Computed values

bare Mo(110) surface, band of the C-H stretch of CH3 bonded to Al and Mo (the higher in wavenumber of 2 such; one mode per cell) at the reacting site after the step AlHMe2 → AlMe2* + H*, cell covering 1.1 square nanometres by DFT (PBEsol) (remark: not checked against measurements; the product may have lower forms) → infrared intensity per cell for polarization perpendicular to the surface 0.7 km/mol
amorphous 10:1:1 indium-gallium-zinc oxide, O atom (of a hydroxyl; neighbours Zn at 1.93 Å (which has 5 O), In at 2.08 Å (6 O); H at 0.996 Å; 1.0 Å from the defect) at interstitial H (charge +1; as a hydroxyl; nearest metals In at 2.6 Å, In at 2.6 Å, Zn at 2.7 Å, In at 2.8 Å and In at 3.3 Å), spectrum broadened by 1 eV, photon energies calibrated using the experimental ZnO peak by r2SCAN with half a core hole (remark: such values missed their lab check; a learned potential made the glass) → photon energy at which the O K-edge absorption cross section first reaches 0.25 Mb 532.94 eV, E_centroid (O K-edge XAS, 528–548 eV) 540.45 eV, photon energy of the 1st of 3 absorption maxima at the oxygen K edge 535.8 eV, position of the 2nd of 3 oxygen K-edge absorption peaks 542.1 eV, energy position of peak 3 of 3 in the O K-edge absorption spectrum 543.7 eV
Zn/Ti co-substituted AlN in the layered hexagonal phase, kept flat, with cation-site fractions of 16.7% and 16.7%, respectively, in-plane cell vectors of the wurtzite phase's (0001) plane scaled by +2% biaxial strain, one special quasi-random Al32Zn8Ti8N48 cell by r2SCAN+rVV10 (remark: not checked against measurements) → energy relative to the wurtzite film 198.9 meV per formula unit
amorphous InZnO_x (In/Zn = 2/1), In atom (bonded to 5 O at 2.07 to 2.34 Å), melt-quench model no. 8, without defects by r2SCAN meta-GGA (remark: such values missed their lab check, which had only other elements; a learned potential made the glass) → ¹¹⁵In C_Q -239 MHz, quadrupole asymmetry parameter η 0.19
Ru (P63/mmc), randomly placed Co atoms on Ru sites, 3.1 per 100 lattice sites, begun with parallel moments by LDA on PBEsol geometries → DOS at E_F 0.92 states/(eV atom)
SiO2/GaN system (polar GaN orientations), Ga atom (bonded to 3 N at 1.97 to 2.00 Å and 1 Ga at 2.66 Å; 1.8 Å from the defect's centre; 3.6 Å into the GaN from the interface at the Ga face (0001) of GaN) at an N vacancy (charge -1; 3.9 Å into the GaN from the interface at the Ga face (0001) of GaN) in a stack by HSE06 ΔSCF (remark: atoms' shifts narrowly missed their lab check; one small model of the interface) → XPS binding-energy shift of Ga 2p from the same atom's defect-free value -0.77 eV
amorphous InGaO_x (In/Ga = 1/5), O atom (bonded to 2 In and 2 Ga at 1.88 to 2.31 Å), melt-quench model no. 7, without defects by HSE06 on r2SCAN geometries (remark: such values missed their lab check; a learned potential made the glass) → ¹⁷O quadrupolar coupling constant C_Q -2.14 MHz
a-SiO2 terminated by OH at an areal density of 4.1 nm⁻², band of the O-H stretch of hydrogen-bonded OH bonded to Si (the highest in wavenumber of 3 such; one mode per cell) at the reacting site after the step O-H* + SiMe3(NEt2) → O-SiMe2(NEt2)* + CH4, cell covering 1.5 square nanometres by r2SCAN+rVV10 (remark: one small patch, and a learned potential made the glass; the product may have lower forms) → mean internuclear distance r of the bonds taking part in the stretch 0.979 Å, Cartesian harmonic force constant k coupling the two atoms along their bond 41.1 eV/Å², H···O H-bond distance 1.82 Å
wurtzite AlN, defect pair of Hf replacing Al and Hf replacing Al, charge -1, spin 1/2, about Cs symmetry, nucleus: N with 2 Al at 1.77 to 1.83 Å and 2 Hf at 2.09 Å, 2.09 Å from the atom with the most spin by DD-PBE0 on HSE06 geometries → isotropic hyperfine parameter A_iso of ¹⁴N 1.26 MHz, ¹⁴N anisotropic hyperfine constant b (A∥ = a + 2b) 1.96 MHz, Voronoi atomic spin population ρ 0.055 electrons
melt-quenched amorphous InGaZnO4 (quench rate 270 K/ps), O atom (neighbours Ga at 1.91 Å (which has 4 O), In at 2.17 Å (6 O), In at 2.20 Å (5 O), In at 2.27 Å (6 O)), quenched sample no. 6, free of defects, convolved with a 1 eV broadening function, energies calibrated on the observed peak of ZnO by r2SCAN with half a core hole (remark: such values missed their lab check; a learned potential made the glass) → photon energy at which the O K-edge absorption cross section first reaches 0.25 Mb 531.87 eV, E_centroid (O K-edge XAS, 528–548 eV) 538.66 eV, photon energy of the 1st of 3 absorption maxima at the oxygen K edge 534.0 eV, position of the 2nd of 3 oxygen K-edge absorption peaks 538.6 eV, energy position of peak 3 of 3 in the O K-edge absorption spectrum 540.8 eV
Ge(110), with one H on each top Ge atom, etch step (*Ge)(*GeH)2Ge• + XeF2(g) → (*Ge)(*GeH)2GeF + XeF(g) (the dangling bond taking F from XeF2), 1.36 nm² cell by HSE06-D3(BJ)//r2SCAN+rVV10 (remark: not checked against measurements; other bonds change too) → ΔE_rxn with reactants and products at infinite separation -2.39 eV, energy change on forming the adsorbed products from the separated reactants -4.69 eV, energy required to desorb the volatile reaction product 2.30 eV
NiSi2 (Fm-3m), Ga migration by the vacancy mechanism, on Si's site, paired with a vacancy of Si, rich limits set by the pure elements or spontaneous vacancies, ignoring other compounds by RPBE on r2SCAN geometries (remark: the same calculation in r2SCAN missed its lab check; an upper bound; diffusion in real samples may be far faster) → Q with thermal equilibrium vacancies (Ni-rich limit) 1.39 eV, Q with thermal equilibrium vacancies (Si-rich limit) 1.86 eV
rutile TiO2 (P42/mnm), Rh on Ti's site, charge +2, spin 3/2, about C2 symmetry, nucleus: O with 3 Ti at 1.93 to 1.99 Å, 4.5 Å from the atom with the most spin, mean of 4 alike by HSE06 hybrid DFT (remark: the ground state is unsure) → isotropic ¹⁷O hyperfine constant A_iso -0.46 MHz, ¹⁷O anisotropic HFCC A_aniso (A∥ = A_iso + 2A_aniso) -0.71 MHz, Voronoi atomic spin population ρ 0.010 electrons, spin-up minus spin-down p occupation in the atom's PAW sphere 0.009 electrons
freestanding Hf0.5Zr0.5O2 membrane with (010) faces and 6 cation layers, derived from the polar oIII polymorph (Pca2_1), polar axis c, Hf and Zr in alternate planes, 2×1 cell, bare, doped with 2 N for O and 1 O vacancy per 53 Å² cell, dopants in the second cation layer by LDA on r2SCAN+rVV10 geometries (remark: the same calculation in r2SCAN+rVV10 missed its lab check; the doped film is only metastable with the dopants in the middle; includes a rearrangement of a face with the dopants in the middle) → dopant E_seg vs. mid-film position (favorable if negative) -0.122 eV per N
cubic ZnTe (zinc telluride) (F-43m, No. 216), H in an interstitial position, μ_tot(q = 0) = 1 μB, μ_tot(q = -1) = 0 μB by HSE06 hybrid DFT (remark: one charge is never the lowest (negative U); one vibration describes it poorly; from an extrapolated curve; such values missed their lab check) → dimensionless Huang–Rhys coupling constant S for the defect relaxing in charge state 0 from its charge -1 geometry 59
gas-phase dissociative electron attachment e⁻ + NiCpF → NiF + Cp⁻ by CCSD(T)//ωB97X-D3(BJ) (remark: not checked against measurements) → thermochemical threshold E_th(0 K) 2.22 eV
TaN (P-62m), C migration by the interstitial mechanism, at rest C takes a site of N and pushes that atom out, in the slowest direction, within the (001) plane by r2SCAN+rVV10 + harmonic transition-state theory on rescaled r2SCAN geometries and vibrations (remark: not checked against measurements; the lowest interstitial has a host atom off its site, which may take a high barrier to reach; in the undisturbed crystal it would dissolve less, bind to vacancies much more strongly and perhaps move faster; one saddle of the network is mostly a move of host atoms, with an assumed prefactor; a lower path may have been missed; most of the impurity would be trapped at vacancies, so a measured diffusivity would be lower; reaching this path from the most stable site may cost more) → log₁₀ D (D in m²/s) at 100 °C -74.4, log₁₀ D (D in m²/s) at 400 °C -44.0, log₁₀ D (D in m²/s) at 800 °C -30.0, apparent activation energy of the diffusion coefficient at 400 °C 5.04 eV, log10 of the diffusion pre-exponential factor D_0 (m²/s) at 400 °C -6.3
monoclinic ZrO2, defect pair of a vacant O site and La replacing Zr, defect charge -1, O site with CN = 3, host d(O–Zr) = 2.05–2.16 Å by r2SCAN meta-GGA (remark: such values missed their lab check) → initial-state O 1s core-level binding energy shift relative to the pristine crystal for an atom 2.3 Å from the defect center -0.43 eV, initial-state O 1s core-level binding energy shift relative to the pristine crystal for an atom 2.5 Å from the defect center -0.51 eV, initial-state O 1s core-level binding energy shift relative to the pristine crystal for an atom 2.6 Å from the defect center -0.33 eV, initial-state O 1s BE shift vs. pristine bulk (one atom at 2.7 Å from the defect center, lower-valued of 2 distinct environments there) -0.26 eV, O 1s BE(defective) − BE(pristine), initial state only, single atom, higher-valued of 2 kinds of site at 2.7 Å from the defect centre 0.09 eV, initial-state O 1s core-level binding-energy shift relative to the perfect crystal, averaged over 2 atoms 3.1 Å from the defect center -0.05 eV
BN (F-43m), C on B's site next to interstitial H, charge -1, spin 1/2, about Cs symmetry, nucleus: N with 1 C at 1.44 Å and 3 B at 1.53 to 1.61 Å, 1.44 Å from the atom with the most spin, mean of 2 alike by DD-PBE0 on HSE06 geometries (remark: this charge is never the stable one) → isotropic hyperfine parameter A_iso of ¹⁴N 9.07 MHz, ¹⁴N anisotropic hyperfine constant b (A∥ = a + 2b) 1.77 MHz, C_Q(¹⁴N) 1.84 MHz, Voronoi atomic spin population ρ 0.029 electrons
CH2N adsorbed on Ru/Si-terminated CsCl-type RuSi(110) precovered with 14.4 Si per nm², 0.97 nm² cell by r2SCAN+rVV10//rev-vdW-DF2 (remark: the same calculation in rev-vdW-DF2 missed its lab check on clean surfaces) → formation energy relative to CH4(g), NH3(g) and H2(g) 0.61 eV, adsorption energy penalty vs. the clean surface (positive = weaker binding) -0.57 eV
B–O bond cleavage in B(OH)2-OSi(OH)3 (a borosilicate glass cluster model) by HF2⁻ in aqueous solution, 6 extra explicit H2O, [etchant] = 1 M, associative pathway by r2SCAN-D4/SMD//B3LYP-D4 (remark: this method missed its lab check; in ωB97M-V/SMD it lies below a neighboring minimum, so is no barrier from that side) → Gibbs free energy of the second transition state (H transfer) relative to the separated reactants at 25 °C 6.9 kJ mol⁻¹
zinc blende GaP, defect pair of H in an interstitial position and N replacing P, charge -1, C2v symmetry, local vibrational mode: the 4th highest of 6 by r2SCAN meta-GGA (remark: the cell may be too small) → ν_harm(¹⁵N) − ν_harm(¹⁴N) for isotopic substitution of the defect N -16.5 cm⁻¹
the aqueous cleavage of the Ge-O bond of GeH(SiH3)2-OH (a cluster model of SiGe) by F⁻, 3 further explicit waters, etchant at 1 mol/L, associative path by ωB97M-V/SMD//B3LYP-D4 (remark: this method missed its lab check; no saddle was found, so a constrained structure stands in for it) → electronic energy of the first saddle point (Ge–F bond formation) measured from the separated reactants -3.9 kJ mol⁻¹
amorphous 1:4:1 indium-gallium-zinc oxide, H atom (neighbours Ga at 1.67 Å (which has 3 O), Ga at 2.16 Å (3 O); nearest O at 2.35 and 2.43 Å) at an O vacancy with one H 2.2 Å away (charge 0; as H on metal; the missing O was bonded to 3 Ga; the metals nearest to the vacant site are Ga at 1.6 Å, Ga at 1.7 Å, Ga at 2.4 Å, Ga at 3.7 Å and Ga at 3.7 Å) by r2SCAN meta-GGA (remark: a learned potential made the glass; this form is never the stable one in HSE06) → s contribution to the local spin moment in the PAW sphere 0.162 electrons